DFT results

r2SCAN meta-GGA predicts that GaHf<sub>2</sub>N in P6<sub>3</sub>/mmc has an elastic shear modulus of 112 GPa and an E-modulus of 276 GPa.
r2SCAN meta-GGA gives Sn<sub>2</sub>Hf<sub>3</sub>B<sub>3</sub> in P-6m2 an elastic shear modulus of 112 GPa and an E-modulus of 270 GPa.
r2SCAN meta-GGA gives Hf<sub>3</sub>Mg<sub>2</sub>Li<sub>2</sub>N<sub>6</sub> in R-3m an elastic shear modulus of 137 GPa and an E-modulus of 325 GPa.
r2SCAN meta-GGA predicts that Cs3YAs2 in Ibam has an elastic shear modulus of 7 GPa and an E-modulus of 18 GPa.